DFT results

m-phase (P21/c) HfO2 containing 6.25 at.% La on a cation basis and compensating V_O on 1.56% of the O sites, with La successively filling adjacent cation planes parallel to (001) of the polar phase (variable-cell relaxation to zero stress, Hf30La2O63 supercell) was studied in r2SCAN+rVV10 (remark: not checked against measurements), where its Hill-averaged bulk modulus equals 168 GPa and its arithmetic mean of the Voigt and Reuss shear moduli equals 94 GPa.
The reaction O-H* + O-AlCl2* → (O)2AlCl* + HCl (later ligand exchange; following O-H* + AlCl3 → O-AlCl2* + HCl; the grafted Al is bonded to one O and two OH of the surface) on α-Al2O3(0001), hydroxylated, 15.3 bridging OH groups/nm² (1.37 nm² simulation cell) was studied in transition-state theory on r2SCAN+rVV10 (remark: this method missed its lab check on barriers; the products lie above the transition state), where its log10 of the rate constant in s⁻¹ at 100 °C equals 6.7, its log10 of the rate constant in s⁻¹ at 200 °C equals 7.9, its log10 of the rate constant in s⁻¹ at 300 °C equals 8.7 and its log10 of the rate constant in s⁻¹ at 400 °C equals 9.3.
Within r2SCAN+rVV10, the band of the bend of OH bonded to two Zr (the 4th highest in wavenumber of 4 such; one mode per cell) at the reacting site after the step O-H* + MoO2Cl2 → O-MoO2Cl* + HCl on hydroxylated monoclinic ZrO2(001) (bridging OH density 7.5 nm⁻²) (slab model with a cell area of 1.1 nm²) (remark: not checked against measurements; the product may have lower forms; less sure, as it couples to atoms that were held) is found to have an IR intensity per cell with the field normal to the surface of 11 km/mol.
An In atom (bonded to 5 O at 2.05 to 2.26 Å) in amorphous ternary oxide containing indium and gallium in a mole ratio of 1 to 5 (quenched structure 4, no defects) was studied in LAK on r2SCAN geometries (remark: such values missed their lab check, which had only other elements; a learned potential made the glass), where its ¹¹⁵In nuclear quadrupole coupling constant (C_Q) equals -161 MHz.
Within r2SCAN ΔSCF on r2SCAN+rVV10 geometries, a W atom (bonded to 5 Cl, and to 3 Rh of the surface) of intact adsorbed WCl5 on bare Rh(111) (coverage 1.01 per nm²) (remark: not checked against measurements; includes a rearrangement of the slab; may be in another magnetic state; at best metastable, as a reacted form is lower; less sure for a transition metal in a compound) is found to have a work-function-corrected W 4f7/2 binding energy shift vs. W with 6 bonded F neighbours in WF6 vapour (Φ of the adsorbate-free surface added) of -8.53 eV, a W 4f7/2 binding-energy shift excluding final-state relaxation, with the pre-adsorption surface work function added (reference: W bonded to 6 F in gas-phase WF6) of -3.75 eV and a final-state (FS) term of the W 4f7/2 CLS (ref. W bound to 6 F in WF6 gas, adsorbate-free surface WF added) of -4.78 eV.
Within r2SCAN + harmonic transition-state theory, a Si dangling bond bonded to two O atoms and one Si atom near the interface between SiO2 and Si(111) (1.4 Å into the amorphous SiO2 from interface 1, total charge 0, reaction: Si• + NH3 → Si-NH2 + H) (remark: one path at one site in one model; the bonds that change differ from those named; the released atom ends up bonded, not free; only one step of a longer route, starting from an intermediate; only H's modes are counted; no tunnelling; not checked against measurements) is found to have a KIE (kH/kD) of the reverse reaction at 125 °C of 2.0 and a KIE (kH/kD) of the reverse reaction at 400 °C of 1.6.
Within r2SCAN+rVV10, an isolated TiO2(101) slab of 6 cation layers cleaved from bulk anatase (I41/amd) (2×1 cell, bare, 2 Sm on Ti sites and 1 O vacancy per 39 Å² cell, dopants in the middle layers) (remark: not checked against measurements; the k-mesh can miss a band edge; 4f levels left out) is found to have an ionisation energy on the higher-vacuum-level side of 7.71 eV, a lower of the two faces' vacuum levels minus the valence band edge energy of 7.38 eV, an EA (higher-vacuum-level surface) of 5.01 eV, an electron affinity of the surface with the lower vacuum level of 4.67 eV and a theoretical energy band gap (counting any surface states) of 2.7 eV.
Within HSE06 on r2SCAN geometries, an H atom (neighbours In at 1.84 Å (which has 4 O), In at 1.89 Å (5 O); nearest O at 2.56 and 2.75 Å) at an O vacancy with one H 2.5 Å away (charge -1; as H on metal; the missing O was bonded to 2 In, 1 Ga and 1 Zn; the metals nearest to the vacant site are In at 1.8 Å, In at 1.9 Å, In at 2.7 Å, In at 3.3 Å and Ga at 3.6 Å) in amorphous 5:1:3 indium-gallium-zinc oxide (remark: such values missed their lab check, which had only other elements; a learned potential made the glass; it may ionize in a larger cell; metals trap two of the electrons, and in HSE06 such forms are almost never as stable as charge +1) is found to have a C_Q(²H) of 0.079 MHz and an electric-field-gradient (EFG) asymmetry η of 0.09.